First-principles data

compound, space group, case, theory, result
beta-SiC, -, P_Si–P_Si, DFT (r2SCAN), binding energy for (P_Si-P_Si)[+2] formed from P_Si[+1] + P_Si[+1] (energy cost of separating the pair) -0.47 eV
diamond-cubic Ge, Fd-3m, Al on Ge's site next to Sb on Ge's site, hybrid DFT (HSE06), binding energy for Fermi level at the valence band maximum (energy cost of separating the pair) 0.43 eV; binding energy for Fermi level in the middle of the gap (energy cost of separating the pair) 0.43 eV; binding energy for Fermi level at the conduction band minimum (energy cost of separating the pair) 0.43 eV; binding energy for neutral pair from neutral constituents (energy cost of separating the pair) 1.18 eV